[r2SCAN] ZrRhGe in Pnma: ω_p = 2.94 eV, v_F,rms = 3.03 ×10⁵ m/s, figure of merit ρ_0λ = 17.9 ×10⁻¹⁶ Ω m², ω_p,min = 2.54 eV, ω_p,max = 3.29 eV, ρλ along the most favorable axis = 15.3 ×10⁻¹⁶ Ω m²
[r2SCAN+U] LiMn3(HPO4)2(PO4) in C2/c: E_above_hull = 8 meV/atom, density ρ = 3.40 g cm⁻³
[r2SCAN] indium trifluoride (InF3) in Pm-3m: In 5s orbital occupancy per atom = 0.4, centroid of the occupied In 5s PDOS (E_VBM = 0) = -4.10 eV, In 5p orbital occupancy per atom = 0.5, centroid of the occupied In 5p PDOS (E_VBM = 0) = -2.08 eV, F 2p orbital occupancy per atom = 5.7, centroid of the occupied F 2p PDOS (E_VBM = 0) = -1.00 eV
[r2SCAN] Sr2Cu4GeP3 in P-4m2: average volume per atom = 17.1 Å3/atom